At the PBEsol level, Au1 Ge2 Ir1 Zn2 (space group R3m, no. 160) shows a theoretical VBM–CBM gap of 0.00 eV.